Simulation summary

We ran r²SCAN on LiTlOs2O8 [C2/m, #12] and found that its Tl 6s PDOS at EF (states/eV/Tl atom) is 0.004, its Tl 6p PDOS at EF (states/eV/Tl atom) is 0.010, its Os 5d PDOS at EF (states/eV/Os atom) is 0.12 and its O 2p PDOS at EF (states/eV/O atom) is 0.042.
We ran r²SCAN on Sc6CP2Se3 [C2/m] and found that its elastic stiffness C44 is 91.4 GPa, its elastic stiffness C55 is 64.1 GPa, its elastic stiffness C66 is 61.5 GPa, its elastic stiffness C15 is 8.1 GPa, its elastic stiffness C25 is -6.8 GPa and its elastic stiffness C35 is -2.9 GPa.